PET-MAD-S 1.6+D3(BJ) (machine-learned potential) gives germanium incorporated on the gallium sublattice in GaInO₃ (P6₃/mmc, no. 194) (1 in 6) an energy of substitution of 1.09 eV. DFT (PBE) predicts that KP₃SiSn₂ (Pmc2₁, no. 26) has a volume of 27.3 Å³/atom. DFT (PBE) predicts that fcc copper (311) (9.7 Å film) has a density of states within about 0.2 eV of the Fermi energy of 0.320 states/eV per atom. DFT (r2SCAN) predicts that HfO₉PbSi₃ (P6̄c2, no. 188) has an electron effective mass m* of 1.56 m_0. rev-vdW-DF2 gives a sheet of gamma-InSe (R3m) (1 layer) an electron effective mass m* of 0.18 m_0. DFT (r2SCAN) predicts that tin disulfide (SnS₂) (I4₁/amd, no. 141) has a calculated maximum bandgap in the neighbourhood of the Fermi energy of 1.527 eV and a calculated energy separation between the highest filled and lowest empty states of 1.527 eV. In experiments on SnS2 (berndtite, P-3m1), the band gap is 2.1 eV. DFT (PBEsol) predicts that indium incorporated on the cadmium sublattice in CdMgTe₂ (P4̄m2, no. 115) (12.5% In) has a unit-cell edge length a of 4.602 angstrom, a c-axis lattice parameter of 6.463 angstrom, a mean dopant–neighbour distance over the 4 closest atoms of 2.949 angstrom and a change in average atomic volume of 1.237 %. MS2 gives Cu₂La (P6/mmm, no. 191) a density of states within about 0.2 eV of the Fermi energy of 0.595 states/eV per atom and an avg. Fermi velocity vF of 5.543 10⁵ m/s. DFT (r2SCAN) predicts that CdMgS₅Zn₃ (R3m, no. 160) has a calculated energy gap of 2.39 eV. SCAN predicts that dhcp aluminum (0001) (7.1 Å film) has a surface energy σ of 0.90 J/m2. When Al (Fm-3m) is measured, the mean surface energy is 1.14 J/m² (in ultra high vacuum or helium). PET-OMAD-S (machine-learned potential) gives CNV₂ (110) (P4/mmm, no. 123) (10.3 Å film) a surface energy σ of 0.98 J/m2. PBE+D3 gives the (110) surface of chalcopyrite CuGaSe2 (I-42d) (8.1 Å film) a calculated lowest direct bandgap of 0.990 eV. Experimentally, bulk CuGaSe2 (chalcopyrite, I-42d) has a band gap of 1.63 eV (298 K, one of two listed values). SevenNet-0 (machine-learned potential) predicts that CN₂Zr₃ (P3̄m1, no. 164) has a volume of 12.6 Å³/atom. DFT (r2SCAN) predicts that a neutral missing nitrogen atom (site 5 of 6) in Mo₅N₈W₃ (Cm, no. 8) (32-atom cell, from the pure elements) has an E_f of 2.22 eV. DFT (PBEsol) gives O substituting for N in WC-type NbN (P-6m2) (1 in 18) an energy of substitution of -0.98 eV. TPSS gives the (111) surface of Sr2FeH6 (Fm-3m) (12.9 Å film) (remark: doubtful: it includes the strain energy of another functional's geometry) a surface energy σ of 0.49 J/m2. SevenNet-l3i5+D3(BJ) (machine-learned potential) predicts that Hf₂S₂Se₄Sn (Cm, no. 8) has an incompressibility of 34 GPa. DFT (LDA) gives a free-standing 2D crystal of Ge₂SSe (P2₁/m, no. 11) (1 layer) an EA of 3.60 eV. DFT (PBEsol) predicts that nitrogen incorporated on the oxygen sublattice in stishovite (silica) (under +1% of biaxial strain in the (001) plane, 12.5% N) has a total magnetic moment per cell of 0.991 μ_B. WC predicts that BaCa (110) (Pm3̄m, no. 221) (16.4 Å film) has a calculated energy gap of 0.00 eV. DFT (PBEsol) gives Al₃As₅Ga₂ (Imm2, no. 44) a heat of formation of -0.38 eV/atom. BLYP predicts that the (100) surface of FeB-type TiSi (Pnma) (9.7 Å film) has a WF of 2.52 eV. vdW-DF gives CMoW (P3m1, no. 156) (remark: doubtful: it includes the strain energy of another functional's geometry) a heat of formation of -0.03 eV/atom. WC gives neutral interstitial selenium in marcasite-type iron diselenide (24-atom cell) a max. atomic spin moment ms of 0.720 μ_B.